Computed values

AuSn2Sb (space group R3m) / r2SCAN meta-GGA / ΔH<sub>f</sub> 0.02 eV atom⁻¹
LaVO<sub>4</sub> (space group P2<sub>1</sub>/c, no. 14), substitutional As on the O site (As<sub>O</sub>) (site 1 of 4), 1/16 substitution / r2SCAN meta-GGA / total magnetic moment per cell 1 μB / maximum spin magnetic moment on a single atom 0.364 μB
Ga<sub>6</sub>P<sub>2</sub>As<sub>3</sub>Sb (space group Pm, no. 6), substitutional Pb on the Ga site (Pb<sub>Ga</sub>) (next to 1 As and 3 P), 1/12 substitution / optB86b-vdW (remark: doubtful: it includes the strain energy of another functional's geometry) / ΔE<sub>sub</sub> 1.64 eV
Cu<sub>2</sub>CdSnS<sub>2</sub>Se<sub>2</sub> (space group Fmm2, no. 42), substitutional P on the Se site (P<sub>Se</sub>), 1/8 substitution / r2SCAN+SOC / computed energy of the lowest unoccupied state relative to the highest occupied state 0.000 eV
Hf<sub>4</sub>Se, (100) thin film, approx. thickness 8 Å, Ti instead of the outermost Hf / DFT-LDA / computed E<sub>gap</sub> 0.00 eV
YI<sub>3</sub>, neutral I vacancy (V<sub>I</sub>) (2-fold site) in a sheet, 32 atoms per supercell / HSE06 hybrid DFT (remark: doubtful) / conduction band minimum below the vacuum level 3.50 eV
MgRh2Ni (space group I-4m2) / optB86b-vdW / DOS within ~0.4 eV of E<sub>F</sub> 1.080 states/eV per atom
RuCo<sub>4</sub>Ni<sub>3</sub> (space group Pmm2, no. 25) / DFT (PBEsol) / ΔH<sub>f</sub> 0.07 eV atom⁻¹
CoAl<sub>11</sub> (space group P-3m1, no. 164), neutral Al vacancy (V<sub>Al</sub>) (site 4 of 6), 48 atoms per supercell / DFT (PBEsol) / average nearest-neighbor outward relaxation at the defect site -0.029 Å / maximum host-atom displacement 0.065 Å
KAs<sub>2</sub> (space group C2/m, no. 12) / MACE-MPA-0 (machine-learned potential) / polycrystalline shear modulus in the Voigt-Reuss-Hill approximation 9.08 GPa / Hill-averaged Young's modulus 23.65 GPa / isotropic Poisson ratio (VRH) 0.302 / polycrystalline longitudinal sound velocity 2.993 km s⁻¹ / transverse wave speed c<sub>T</sub> in a polycrystalline solid 1.593 km s⁻¹ / Debye temperature from elastic constants 172.0 K
Sr4Zn (space group Pm-3m), neutral Sr vacancy (12-fold site), 35-atom cell, Sr-rich / BEEF-vdW (remark: doubtful: it includes the strain energy of another functional's geometry) / formation enthalpy 0.79 eV
SnPt2Se6 (space group P-31m), sheet, 1 layer / HSE06+BSE / E<sub>b</sub> (lowest direct exciton) 0.672 eV / E<sub>X</sub> (lowest bright state) 1.798 eV
TaW2Mo5 (space group I4/mmm), neutral Mo-on-W antisite, 32-atom cell / DFT (PBEsol) / DOS within ~0.4 eV of E<sub>F</sub> 0.498 states/eV per atom
PdP<sub>3</sub> (space group Im-3, no. 204), substitutional B on the P site (B<sub>P</sub>), 1/24 substitution / r2SCAN meta-GGA / DOS within ~0.4 eV of E<sub>F</sub> 0.368 states/eV per atom
La<sub>2</sub>OSe<sub>2</sub> (space group Cmcm, no. 63) / vdW-DF-cx / directionally averaged hole effective mass (harmonic mean) 0.652 m_e
ZrSn<sub>2</sub>Se<sub>6</sub> (space group R-3, no. 148), 2D slab, layer count 3 / DFT-LDA / VBM depth below vacuum 6.20 eV
YSeO3F (space group P21/c), H substituting for O (3-fold site), 1 in 12 / DFT (PBEsol) (remark: doubtful: the result may have an error that comes from the set-up or the analysis) / maximum spin magnetic moment on a single atom 0.177 μB
famatinite-type Cu<sub>3</sub>SbSe<sub>4</sub>, substitutional Si on the Cu site (Si<sub>Cu</sub>) (site 2 of 2), 1/24 substitution / WC / DOS within ~0.4 eV of E<sub>F</sub> 0.407 states/eV per atom
Pb<sub>7</sub>S<sub>3</sub>Se<sub>4</sub> (space group C2/m, no. 12), (100) surface plane, 8.6 Å thin film / DFT-LDA (remark: doubtful: it includes the strain energy of another functional's geometry) / surface formation energy 0.54 J m-2
Ba<sub>2</sub>SrIn<sub>2</sub>AsP<sub>3</sub> (space group Cm, no. 8) / r2SCAN meta-GGA / ΔH<sub>f</sub> -1.00 eV atom⁻¹
LaAuAl6 (space group P4/mmm) / DFT (PBEsol) / ΔH<sub>f</sub> -0.38 eV atom⁻¹
Mg<sub>4</sub>GaSn<sub>5</sub> (space group P4/mmm, no. 123), (110) surface plane, 4.7 Å thin film / DFT-LDA / DOS within ~0.2 eV of E<sub>F</sub> 0.471 states/eV per atom
V<sub>5</sub>P<sub>3</sub> (space group P6<sub>3</sub>/mcm, no. 193), neutral C interstitial defect (C<sub>i</sub>), 32-atom simulation cell, P-rich chemical potentials / DFT (PBEsol) / formation enthalpy -1.36 eV
ScZrRuFe (space group F-43m, no. 216), (110) surface plane, 6.7 Å thin film / DFT (PBEsol) / magnetic moment 0.37 Bohr magnetons per atom